{"formula": "K2LiCdCl5", "sg": "Cmc21", "xc": "r²SCAN", "r²SCAN energy gap without spin-orbit interaction [eV]": 4.36}
{"formula": "CsTi(C2O4)2·5H2O", "sg": "P21/m, no. 11", "xc": "r2SCAN+U+rVV10", "modulus of rigidity [GPa]": 15.8, "Young's modulus (Y) [GPa]": 40.8, "Poisson ratio (ν)": 0.29, "theoretical density [g/cm3]": 2.64, "bulk modulus [GPa]": 25.7, "elastic anisotropy (universal index)": 2.8}